First-principles data

| Crystal | Symmetry | Case | Functional | Remark | Surface formation energy [J m-2] |
|---|---|---|---|---|---|
| rhombohedral In5N4P | R3m, #160 | (11-20) facet, 5.4 Å film | HSE06 | doubtful: it includes the strain energy of another functional's geometry | 1.0 |